Task: estimate the LDA result for GaRu3 (No. 221).
Answer: density of states N(E) averaged over approximately EF ± 0.2 eV 1.409 states/eV per atom and mean Fermi velocity ⟨vF⟩ 2.873 10⁵ m/s

Q: What does LDA give for Pt4Pd2Ge3 (No. 38) (-1% strain applied along the [010] axis)?
A: The density of states N(E) averaged over approximately EF ± 0.2 eV is 0.239 states/eV per atom.